Computed values

Q: What does RPBE on r²SCAN geometries give for vacancy-mediated migration of nickel in cubic HfC (hafnium carbide) (space group Fm-3m) (substitutional on the C site, paired with V_C) (remark: not checked against measurements; activation energies built on it missed their lab check)?
A: The 3D migration barrier is 2.88 eV and the highest saddle-point energy for solute jumps, relative to the most stable solute–vacancy pair is 1.14 eV.

Q: What does r²SCAN+rVV10 give for a vacuum-separated ZrO2 (100) slab containing 6 cation planes and constructed from the non-centrosymmetric orthorhombic structure (space group Pca2_1) (c-polar, 1×2 surface cell (51 Å²), clean faces, 2 Dy_Zr + 1 V_O, in the middle of the film) (remark: not checked against measurements; the doped film is only metastable; includes a rearrangement of a face)?
A: The solution energy per Dy, taking up bixbyite Dy2O3 and giving off monoclinic ZrO2 is 0.628 eV per Dy and the doping-induced change in vacuum-level offset (absolute value) is 0.32 eV.

Q: What does r²SCAN give for vacancy-mediated migration of osmium in hexagonal MoP (molybdenum phosphide) (space group P-6m2) (substitutional on the Mo site, paired with V_Mo) (remark: a structure wasn't relaxed in its final electronic state)?
A: The Bader atomic charge of osmium in the transition-state configuration is -0.03 e, the μ(Os) at the transition state is 0.02 μB, the relaxation volume at the saddle point is 1.8 Å^3, the d_min(Os-P) at the TS is 2.44 Å and the d_min(Os-Mo) at the TS is 3.14 Å.

Q: What does r²SCAN ΔSCF on HSE06 geometries give for an added Al atom (bonded to 3 O at 1.90 to 2.03 Å and 1 Al at 2.69 Å; 1.3 Å into the monoclinic HfO2 from the interface) at an O vacancy with 2 Al in place of 2 Hf beside it (charge -2; 1.3 Å into the monoclinic HfO2 from the interface) in a stack of monoclinic HfO2(001) on amorphous SiO2 (remark: atoms' shifts narrowly missed their lab check; one small model of the interface; includes a wider rearrangement of the stack)?
A: The core-level Al 2p binding energy (from the valence band maximum of monoclinic HfO2, calibrated to one measured line) is 70.91 eV.

Task: estimate the PBEsol + Kubo-Greenwood result for a random distribution of Ti on the Al sublattice of cubic NiAl (nickel monoaluminide) (space group Pm-3m) (11.8 defects per 100 lattice sites, i.e. 24% of the Al sublattice, static lattice, directionally averaged).
Answer: residual (zero-temperature) resistivity 73.8 uOhm cm and ρ_res/c (c = defect concentration) 6.3 μΩ cm per % of sites

Task: estimate the HSE06 ΔSCF on r²SCAN+rVV10 geometries result for a C atom (bonded to H and 2 N; C-N 1.31 to 1.36 Å) of intact adsorbed 1,2,4-triazole on amorphous SiO2 with 4.1 F per nm² (coverage 0.69 per nm²) (remark: its lab check passed, but had no case like this; one small patch, and a learned potential made the glass; the surface is metastable, as it has a lower form).
Answer: C 1s core ionization energy (relative to the vacuum level of the surface with no adsorbate, calibrated using one experimental peak) 293.28 eV

Task: estimate the PBEsol + harmonic transition-state theory on rescaled r²SCAN geometries and vibrations result for migration of the bromine interstitial in cubic Pd (palladium) (space group Fm-3m) (remark: not checked against measurements; run without spin, though r2SCAN would give the crystal moments; the small cell strains the interstitial, raising its energy; the small cell strains the saddle, raising its energy; the barrier differs much at the rougher settings that chose the path; most of the impurity would be trapped at vacancies, so a measured diffusivity would be lower).
Answer: log10 diffusivity (m²/s, T = 100 °C) -13.7, log10 diffusivity (m²/s, T = 400 °C) -10.2, log10 diffusivity (m²/s, T = 800 °C) -8.6, apparent activation energy of the diffusion coefficient at 400 °C 0.59 eV and base-10 logarithm of the Arrhenius prefactor for diffusion in m²/s at 400 °C -5.8

Q: What does r²SCAN give for the (101) twin boundary in MnP-type NiSi with interstitial C (one segregated atom for every 1.01 nm² of boundary) (remark: not checked against measurements; the fracture surfaces are metastable; may depend strongly on the coverage)?
A: The ΔW_sep per solute atom (Rice-Wang), solute at the most stable site of either fracture surface, negative for embrittlement is -1.12 eV, the W_sep(segregated) − W_sep(clean), solute at the lowest-energy site on either fracture surface is -0.18 J/m^2 and the fracture-surface segregation energy, lowest over the sites of both surfaces, relative to interstitial solute in bulk NiSi (negative = attractive) is -2.57 eV.

Q: What does DD-PBE0 on HSE06 geometries give for Mg on Zr's site next to a vacancy of O in monoclinic ZrO2 (space group P21/c) (charge +1, spin 1/2, on the O site with 3 Zr at a mean 2.09 Å, about C1 symmetry, nucleus: Zr with 7 O at 2.05 to 2.31 Å, 2.31 Å from the atom with the most spin) (remark: this charge is never the stable one; the isotropic part lacks core polarization)?
A: The ⁹¹Zr dipolar hyperfine term T (A∥ = a_iso + 2T) is -0.35 MHz.

Q: What does DD-r²SCAN give for a tellurium-on-oxygen substitution (Te(O)) in B4 zinc oxide (energetically preferred configuration in each charge state) (remark: not checked against measurements)?
A: The defect relaxation volume for q = 0 is 21.1 Å^3, the biaxial strain coefficient of the formation energy, (001) plane, tensile strain positive, charge state q = 0 is -203 meV/% and the strain derivative of the defect formation energy under uniaxial tension along [100], charge state 0 is -56 meV/%.

Task: estimate the PBEsol ΔSCF on r²SCAN+rVV10 geometries result for a C atom (in C2H6Al; bonded to 3 H and Al; one of 2 alike) of the adsorbed product of the step AlMe3 → AlMe2* + Me* on pristine gold (111) substrate (coverage = 0.86/nm2) (remark: not checked against measurements; the real surface's full reconstruction is left out; the product may have lower forms).
Answer: vacuum-referenced C 1s BE shift (adsorbate-free substrate's work function added) from the vapor-phase AlMe3 value for C with bonds to 3 H and Al -1.44 eV

Task: estimate the r²SCAN+rVV10 result for a shorted PbTiO3-based FeCAP (P4mm phase, (001) orientation) with Al(001) electrodes (16 cation planes, TiO2/PbO terminated (bottom/top), fcc Al electrodes strained to the film, abrupt monodomain model, P pointing toward the top interface, planes counted from the interface P points away from) (remark: not checked against measurements).
Answer: mean net Bader charge on the cations of cation layer 1 2.18 e, mean net Bader charge on the cations of cation layer 2 1.42 e, mean net Bader charge on the cations of cation layer 3 2.26 e, mean net Bader charge on the cations of cation layer 4 1.42 e, mean net Bader charge on the cations of cation layer 5 2.27 e and mean net Bader charge on the cations of cation layer 6 1.42 e